compound; symmetry; system; functional; remark; surface energy [J/m²]; experiment
Rh5Cu; C2/m; (010) surface, 7.5 Å film; DFT (PBEsol); -; 2.6; -
palladium tin selenide Pd2SnSe3; P-3m1; (0001) facet, t_film = 15.0 Å; r2SCAN meta-GGA; -; 0.3; -
chromium palladium arsenide CrPdAs; Pnma; (010) facet, t_film = 7.5 Å; mBEEF; doubtful: it includes the strain energy of another functional's geometry; 1.1; -
(101)-oriented intermetallic Ag4Cu3 surface; I4/mmm; t_film = 8.4 Å; DFT (PBEsol); -; 1.4; -
(100)-oriented intermetallic CeRh2Sn2 surface; P4/nmm; t_film = 6.6 Å; DFT (PBEsol); -; 1.3; -
yttrium ruthenium gallium germanide Y3RuGa3Ge2; P-62m; (10-10) facet, t_film = 11.9 Å; MS-PBEl; doubtful: it includes the strain energy of another functional's geometry; 1.2; -
(110)-oriented intermetallic AgCu2Zn3 surface; P4/mmm; t_film = 8.0 Å; r²SCAN+SOC; -; 1.3; -
Ti8In; I4/mmm; (100) surface, 8.9 Å film; MACE-MPA-0 (machine-learned potential); -; 2.0; -
calcium platinum phosphide CaPtP; P-6m2; (11-20) facet, t_film = 4.0 Å; r2SCAN meta-GGA; -; 1.2; -
V5Cu; Cmmm; (010) surface, 18.0 Å film; DFT-LDA; doubtful: it includes the strain energy of another functional's geometry; 3.3; -
(010)-oriented intermetallic PdNi3 surface; C2/m; t_film = 5.2 Å; PET-OMat-S (machine-learned potential); -; 2.1; -
vanadium silver telluride V4AgTe8; F-43m; (001) facet, t_film = 10.9 Å; HSE06 hybrid DFT; doubtful: it includes the strain energy of another functional's geometry; 0.3; -
CsLiPbSe2; C2/m; (110) surface, 8.6 Å film; r²SCAN+rVV10; -; 0.3; -
CaZn; R-3m; (11-20) surface, 10.9 Å film; r2SCAN meta-GGA; -; 0.8; -
InBiS2; P21/m; (010) surface, 11.1 Å film; PET-OMAD-S (machine-learned potential); -; 0.3; -
titanium vanadium oxide TiVO4; Imm2; (010) facet, t_film = 5.6 Å; LDA+U; doubtful: it includes the strain energy of another functional's geometry; 0.9; -
(100)-oriented intermetallic VFePt2 surface; Pmmn; t_film = 6.4 Å; r2SCAN meta-GGA; doubtful: it includes the strain energy of another functional's geometry; 1.9; -
cadmium zinc selenide CdZnSe2; R3m; (11-20) facet, t_film = 4.1 Å; DFT (PBEsol); -; 0.3; -
barium strontium oxide BaSr2O3; Immm; (100) facet, t_film = 9.2 Å; MACE-MPA-0+D3(BJ) (machine-learned potential); -; 1.2; -
yttrium scandium indium nitride YScInN3; Pmmn; (010) facet, t_film = 9.4 Å; DFT (PBEsol); -; 1.0; -
(110)-oriented intermetallic Sc5Ir4Ga surface; P4/mmm; t_film = 4.5 Å; r2SCAN meta-GGA; -; 1.6; -
(100)-oriented Cs2TiClBr5 surface; I4mm; t_film = 11.2 Å; DFT-LDA; doubtful: it includes the strain energy of another functional's geometry; 0.1; -
indium gallium arsenide InGa2As3; C2221; (110) facet, t_film = 5.5 Å; HISS; doubtful: it includes the strain energy of another functional's geometry; 0.8; -
strontium chloride SrCl4; P-1; (100) facet, t_film = 10.2 Å; DFT (PBEsol); -; 0.2; -
Ti2NbMoC4; R-3m; (11-20) surface, 6.1 Å film; PET-OMAD-S (machine-learned potential); -; 3.4; -
(110)-oriented intermetallic Ta2NbRu surface; Fm-3m; t_film = 6.8 Å; r²SCAN+SOC; -; 2.8; -
potassium strontium antimonide KSrSb; P63/mmc; (10-10) facet, t_film = 20.0 Å; PET-OMat-S (machine-learned potential); -; 0.7; -
Sc4AgZn; P4/mmm; (110) surface, 6.9 Å film; HSE06 hybrid DFT; doubtful: it includes the strain energy of another functional's geometry; 1.1; -
(110)-oriented intermetallic FePt2 surface; I4/mmm; t_film = 9.6 Å; HSEsol; doubtful: it includes the strain energy of another functional's geometry; 2.3; -
(001)-oriented rock-salt tantalum carbide surface; -; t_film = 8.9 Å; r2SCAN meta-GGA; -; 1.7; TaC (phase not stated): mean surface energy = 1.29 J/m² (1373 K)
(0001)-oriented intermetallic SrCa8Bi6 surface; R-3; t_film = 14.5 Å; r2SCAN meta-GGA; doubtful: it includes the strain energy of another functional's geometry; 0.5; -
cesium tin mercury bromide Cs2SnHgBr6; R-3; (11-20) facet, t_film = 12.0 Å; DFT-LDA; doubtful: it includes the strain energy of another functional's geometry; 0.2; -